DFT results

When tetragonal PbTiO₃ (001) (space group P4mm) grown on SrO-terminated SrRuO₃(001) and capped by SrO-terminated SrMoO₃(001), in short circuit (17 cation planes thick, ending in TiO2, cubic perovskite SrRuO3 and cubic perovskite SrMoO3 strained to fit the film, abrupt single-domain model, polarized away from the top interface, reached by spontaneous reversal from the opposite polarity) is calculated with r²SCAN+rVV10 (remark: the same calculation in HSE06 missed its lab check; carriers spilled into the film in r2SCAN+rVV10, so barriers and fields reflect a pinned band edge, not the interface), the electron Schottky barrier height with polarization pointing away from the interface is 0.76 eV, the electron injection barrier at the electrode to which the polarization points is -0.32 eV, the hole Schottky barrier height with polarization pointing away from the interface is 1.21 eV and the p-type SBH (polarization into the interface) is 2.30 eV.

We ran PBEsol with a finer k-mesh on r²SCAN+rVV10 geometries on a shorted capacitor of tetragonal (P4mm) PbTiO3 (001) between RuO2-ended SrRuO3(001) electrodes (17 cation planes thick, ending in PbO, cubic perovskite SrRuO3 strained to fit the film, abrupt single-domain model, with Ca in place of all the outermost cations at its top interface, polarized toward the top interface) (remark: the same calculation in HSE06 missed its lab check; sensitive to spin; a band edge is near the Fermi level in r2SCAN+rVV10, so carriers may spill into the film) and found that its electron Schottky barrier height with polarization pointing away from the interface is 0.98 eV, its electron injection barrier at the electrode to which the polarization points is -0.11 eV, its hole Schottky barrier height with polarization pointing away from the interface is 0.64 eV and its p-type SBH (polarization into the interface) is 1.73 eV.

We ran TASK on r²SCAN+rVV10 geometries on a RuAl(110)/Pca2_1-Hf₀.₅Zr₀.₅O₂(001)/RuAl(110) heterostructure under short-circuit boundary conditions (8 cation planes thick, ordered alloy, CsCl-type RuAl strained to fit the film, abrupt single-domain model, polarization counted from cubic fluorite, with 1 O removed for each outermost cation at its top interface, polarized toward the top interface) (remark: the same calculation in HSE06 missed its lab check) and found that its electron Schottky barrier height with polarization pointing away from the interface is 1.72 eV, its electron injection barrier at the electrode to which the polarization points is 0.47 eV, its hole Schottky barrier height with polarization pointing away from the interface is 3.58 eV and its p-type SBH (polarization into the interface) is 4.83 eV.

We ran PBEsol on r²SCAN+rVV10 geometries on a short-circuited Mo(110)/wurtzite Al₀.₆₇Sc₀.₃₃N(0001)/Mo(110) capacitor (8 cation planes thick, ordered alloy with zigzag chains of the rarer cation, at -1% biaxial strain, bcc Mo strained to fit the film, abrupt single-domain model) (remark: the same calculation in HSE06 missed its lab check; the electrode is strained by up to 5.3%) and found that its electron Schottky barrier height with polarization pointing away from the interface is 0.79 eV, its electron injection barrier at the electrode to which the polarization points is 0.70 eV, its hole Schottky barrier height with polarization pointing away from the interface is 2.04 eV and its p-type SBH (polarization into the interface) is 2.13 eV.

When a ferroelectric Pca2_1 Hf₀.₅Zr₀.₅O₂(001) film sandwiched between W(110) electrodes under short-circuit conditions (thickness 8 cation planes, ordered alloy, bcc W electrodes strained onto the film, abrupt single-domain, P with respect to cubic fluorite, top interface with its first electrode layer replaced by Ru, P directed toward the top) is calculated with HSE06 band edges on the r²SCAN+rVV10 line-up (remark: this method missed its lab check; an electrode reconstructed), the electron Schottky barrier height with polarization pointing away from the interface is 2.04 eV, the electron injection barrier at the electrode to which the polarization points is 2.90 eV, the hole Schottky barrier height with polarization pointing away from the interface is 3.75 eV and the p-type SBH (polarization into the interface) is 2.89 eV.

We ran RPBE on r²SCAN+rVV10 geometries on a metal-ferroelectric-metal stack of (001)-oriented P4mm BaTiO₃ and Al(001) electrodes at zero bias (16 cation planes thick, ending in TiO2 below and BaO above, fcc Al strained to fit the film, started as one domain, polarized away from the top interface) (remark: the same calculation in HSE06 missed its lab check; an electrode reconstructed; carriers spilled into the film in r2SCAN+rVV10, so barriers and fields reflect a pinned band edge, not the interface) and found that its electron Schottky barrier height with polarization pointing away from the interface is -0.42 eV, its electron injection barrier at the electrode to which the polarization points is -0.14 eV, its hole Schottky barrier height with polarization pointing away from the interface is 2.32 eV and its p-type SBH (polarization into the interface) is 2.03 eV.

We ran PBEsol with a finer k-mesh on r²SCAN+rVV10 geometries on a shorted capacitor of polar (Pca21) Hf0.5Zr0.5O2 (001) between O-ended IrO2(100) electrodes (8 cation planes thick, ordered alloy, rutile IrO2 strained to fit the film, abrupt single-domain model, polarization counted from cubic fluorite, with 1/2 O added for each outermost cation at its top interface, polarized toward the top interface, reached by spontaneous reversal from the opposite polarity) (remark: the same calculation in HSE06 missed its lab check) and found that its electron Schottky barrier height with polarization pointing away from the interface is 3.18 eV, its electron injection barrier at the electrode to which the polarization points is 2.27 eV, its hole Schottky barrier height with polarization pointing away from the interface is 0.85 eV and its p-type SBH (polarization into the interface) is 1.76 eV.

When a shorted capacitor of polar (Pca21) Hf0.5Zr0.5O2 (001) between Si-ended CoSi2(001) electrodes (8 cation planes thick, ordered alloy, fluorite-type CoSi2 strained to fit the film, abrupt single-domain model, polarization counted from cubic fluorite, with 1/2 O added and 1/2 H added for each outermost cation at its top interface, polarized away from the top interface) is calculated with PBEsol with a finer k-mesh on r²SCAN+rVV10 geometries (remark: the same calculation in HSE06 missed its lab check; the electrode is strained by up to 5.1%; an electrode reconstructed), the electron Schottky barrier height with polarization pointing away from the interface is 2.05 eV, the electron injection barrier at the electrode to which the polarization points is 1.38 eV, the hole Schottky barrier height with polarization pointing away from the interface is 1.97 eV and the p-type SBH (polarization into the interface) is 2.64 eV.

We ran TASK on r²SCAN+rVV10 geometries on a shorted capacitor of polar (Pca21) Hf0.5Zr0.5O2 (111) between Pt(111) electrodes (6 cation planes thick, ordered alloy, fcc Pt strained to fit the film, abrupt single-domain model, polarization counted from cubic fluorite, with W in place of all the outermost cations and 1 O added for each outermost cation at its top interface, polarized toward the top interface) (remark: the same calculation in HSE06 missed its lab check; an electrode reconstructed; the film became distorted at an interface) and found that its electron Schottky barrier height with polarization pointing away from the interface is 2.77 eV, its electron injection barrier at the electrode to which the polarization points is 2.23 eV, its hole Schottky barrier height with polarization pointing away from the interface is 2.63 eV and its p-type SBH (polarization into the interface) is 3.16 eV.

When a ferroelectric Pca2_1 ZrO₂(001) film sandwiched between W(110) electrodes under short-circuit conditions (10-cation-layer film, bcc-W strained to the film lattice, abrupt monodomain model, polarization referenced to the cubic fluorite phase) is calculated with PBEsol on r²SCAN+rVV10 geometries (remark: the same calculation in HSE06 missed its lab check), the electron Schottky barrier height with polarization pointing away from the interface is 1.35 eV, the electron injection barrier at the electrode to which the polarization points is 1.62 eV, the hole Schottky barrier height with polarization pointing away from the interface is 2.48 eV and the p-type SBH (polarization into the interface) is 2.22 eV.

When a short-circuited Ta(110)/wurtzite Zn₀.₆₇Mg₀.₃₃O(0001)/Ta(110) capacitor (film 8 cation planes thick with zigzag-chain ordering of the minority cation, bcc Ta electrode strained to the film's in-plane lattice, monodomain) is calculated with r²SCAN+rVV10 (remark: the same calculation in HSE06 missed its lab check; an interface reacted; carriers spilled into the film in r2SCAN+rVV10, so barriers and fields reflect a pinned band edge, not the interface), the electron Schottky barrier height with polarization pointing away from the interface is -0.41 eV, the electron injection barrier at the electrode to which the polarization points is -0.30 eV, the hole Schottky barrier height with polarization pointing away from the interface is 2.56 eV and the p-type SBH (polarization into the interface) is 2.45 eV.

We ran HSE06 band edges on the r²SCAN+rVV10 line-up on a metal-ferroelectric-metal stack of (001)-oriented P4mm BaTiO₃ and Pt(001) electrodes at zero bias (17 cation planes thick, ending in TiO2, fcc Pt strained to fit the film, abrupt single-domain model, with Hf in place of all the outermost cations at its top interface, polarized toward the top interface, reached by spontaneous reversal from the opposite polarity) (remark: this method missed its lab check) and found that its electron Schottky barrier height with polarization pointing away from the interface is 0.78 eV, its electron injection barrier at the electrode to which the polarization points is 0.98 eV, its hole Schottky barrier height with polarization pointing away from the interface is 2.56 eV and its p-type SBH (polarization into the interface) is 2.35 eV.

We ran RPBE on r²SCAN+rVV10 geometries on a shorted capacitor of polar (Pca21) ZrO2 (111) between Ru(0001) electrodes (6 cation planes thick, hcp Ru strained to fit the film, abrupt single-domain model, polarization counted from cubic fluorite, with 1 O added for each outermost cation at its top interface, polarized toward the top interface) (remark: the same calculation in HSE06 missed its lab check) and found that its electron Schottky barrier height with polarization pointing away from the interface is 1.45 eV, its electron injection barrier at the electrode to which the polarization points is 1.90 eV, its hole Schottky barrier height with polarization pointing away from the interface is 2.47 eV and its p-type SBH (polarization into the interface) is 2.02 eV.

We ran TASK on r²SCAN+rVV10 geometries on a shorted FeCAP made of (001)-oriented Pca21 Hf₀.₅Zr₀.₅O₂ and (100)-oriented, oxygen-terminated RuO₂ electrodes (8 cation planes thick, ordered alloy, rutile RuO2 strained to fit the film, abrupt single-domain model, polarization counted from cubic fluorite, with 1/2 O removed for each outermost cation at its top interface, polarized away from the top interface) (remark: the same calculation in HSE06 missed its lab check; sensitive to spin) and found that its electron Schottky barrier height with polarization pointing away from the interface is 2.56 eV, its electron injection barrier at the electrode to which the polarization points is 2.21 eV, its hole Schottky barrier height with polarization pointing away from the interface is 2.77 eV and its p-type SBH (polarization into the interface) is 3.12 eV.

When a metal-ferroelectric-metal stack of (001)-oriented P4mm PbTiO₃ and Rh(001) electrodes at zero bias (16 cation planes, TiO₂/PbO terminated (bottom/top), fcc Rh electrodes strained to the film, abrupt monodomain model, P pointing toward the top interface) is calculated with spin-polarized r²SCAN+rVV10 on geometries relaxed without spin (remark: the same calculation in HSE06 missed its lab check), the electron Schottky barrier height with polarization pointing away from the interface is 0.91 eV, the electron injection barrier at the electrode to which the polarization points is 0.90 eV, the hole Schottky barrier height with polarization pointing away from the interface is 1.13 eV and the p-type SBH (polarization into the interface) is 1.14 eV.

When a metal-ferroelectric-metal stack of (001)-oriented P4mm PbTiO₃ and Cr(001) electrodes at zero bias (16 cation planes thick, ending in TiO2 below and PbO above, bcc Cr strained to fit the film, abrupt single-domain model, polarized toward the top interface) is calculated with LDA on r²SCAN+rVV10 geometries (remark: the same calculation in HSE06 missed its lab check; carriers spilled into the film in r2SCAN+rVV10, so barriers and fields reflect a pinned band edge, not the interface), the electron Schottky barrier height with polarization pointing away from the interface is 0.22 eV, the electron injection barrier at the electrode to which the polarization points is -0.13 eV, the hole Schottky barrier height with polarization pointing away from the interface is 1.41 eV and the p-type SBH (polarization into the interface) is 1.76 eV.